Computed values

formula & symmetry & method & compression modulus [GPa] \\
\hline
W$_{5}$Ti$_{4}$Ta & P4/mmm, tetragonal & SevenNet-0 (machine-learned potential) & 214 \\
ordered Cd$_{0.6}$Mg$_{0.4}$Se$_{0.8}$Te$_{0.2}$ & Imm2, orthorhombic & DFT-r2SCAN & 48 \\